First-principles data

Cu/Ru(0001) (single Cu adatom, 0.25 ML S) by DFT (PBEsol) (remark: not checked against measurements; the added element's arrangement is assumed) → ΔE_hop, easy direction 0.220 eV
antimony-doped ZrO2, monoclinic P21/c polymorph, 12.5% cation-site substitution, 3.12% of O sites vacant as compensation, stress-free, one quasi-random Zr28Sb4O62 cell by DFT-LDA (remark: not checked against measurements) → energy difference from the polar Pca2_1 phase, E − E(Pca2_1) -16.6 meV per formula unit
monoclinic ZrO2, chlorine incorporated on the oxygen sublattice (Cl_O), charge +2, spin 1/2, on the O site with 3 Zr at a mean 2.09 Å, about C1 symmetry, nucleus: O with 3 Zr at 2.06 to 2.15 Å, 2.66 Å from the atom with the most spin by PBEsol on HSE06 geometries (remark: this charge is never the stable one) → a_iso(¹⁷O) -3.76 MHz, ¹⁷O axial hyperfine parameter b with A∥ = a + 2b -9.16 MHz, ¹⁷O NQCC 0.78 MHz, N↑ − N↓ in the atom's Voronoi cell 0.058 electrons
protonolysis reaction SiF4(g) + N2H4(g) → SiF3NHNH2(g) + HF(g) by ωB97M-V//ωB97X-D3(BJ) → Eckart-barrier tunneling enhancement factor at the highest saddle point at 100 °C 1.4, Eckart-barrier tunneling enhancement factor at the highest saddle point at 200 °C 1.2, Eckart-barrier tunneling enhancement factor at the highest saddle point at 300 °C 1.1, Eckart-barrier tunneling enhancement factor at the highest saddle point at 400 °C 1.1
gaseous W(NtBu)2(NMe2)2⁺, doublet, cation of: bis(tert-butylimido)bis(dimethylamido)tungsten (BTBMW) by ωB97X-D3(BJ) → net atomic charge of tungsten in the Hirshfeld scheme 0.66 e, least positive Hirshfeld charge on one tert-butylimido ligand -0.08 e, most positive Hirshfeld charge on one tert-butylimido ligand -0.04 e, min. Hirshfeld charge, single NMe2 ligand 0.08 e, most positive Hirshfeld partial charge on a single N(CH3)2 ligand 0.38 e, Hirshfeld atomic spin population of tungsten -0.13
the gas-phase addition MoO2Cl2 + CH3OH → MoO(CH3O)(OH)Cl2 by PBE0-D3(BJ)//ωB97X-D3(BJ) (remark: not checked against measurements) → ΔH of reaction at 298 K -30.5 kJ mol⁻¹
lutetium-doped wurtzite AlN (33.3% of cation sites), (0001) film at -3% biaxial strain, one quasi-random Al32Lu16N48 cell by r2SCAN+rVV10 → unit-cell volume per cation site 23.55 Å3, unit-cell c/a ratio 1.641, ū (cell-averaged internal parameter) 0.3787, (σxx + σyy)/2 with z along the plane normal, tensile positive -9.2 GPa
a-Si3N4 with an areal density of 4.3 per nm² for NH2 and 4.3 per nm² for NH, MoO2Cl2 adsorbed on a full inhibitor layer of benzotriazole (bound by benzotriazole + NH2* → C6H4N3* + NH3; 3.4 per nm²), less one molecule per cell,, 1.16 nm² cell by transition-state theory on HSE06-D3(BJ)//r2SCAN+rVV10 (remark: not checked against measurements; one patch of a glass that a learned potential made; the slab has a lower form; with estimated vibrations) → Ea(molecular desorption, 400 °C) in the Arrhenius rate law 1.26 eV, log10 of the molecular desorption rate constant in s⁻¹ at 250 °C 5.2, log10 of the molecular desorption rate constant in s⁻¹ at 400 °C 7.9, log10 of the molecular desorption rate constant in s⁻¹ at 550 °C 9.6